DFT results

Formula & Space group & System & Method & Remark & Result \\
\hline
K$_2$SrP$_4$O$_{12}$ & #82 & point defect $\mathrm{N_{O}}$, site 8g at 0.05 0.8 0.57, in the growth that favours it most & r²SCAN with HSE06 band edges & - & defect formation energy E^f for a mid-gap Fermi level 1.23 eV \\
Sb1.25Cr0.75S3 & P1 & random alloy & r²SCAN+rVV10 & The cell didn't keep the structure that is given, since its atoms moved up to 1.1 Å from their sites, so its values are those of a distorted form & ΔE$_f$ -0.50 eV per atom \\